Calculations on W at the Σ7 (321)[-111] symmetric tilt grain boundary in bcc Mo (one solute atom per 0.93 nm²) with PBEsol (remark: the same calculation in r2SCAN missed its lab check) yield a segregation energy from a substitutional site in bulk Mo (negative if bound) (most stable site) of 0.03 eV.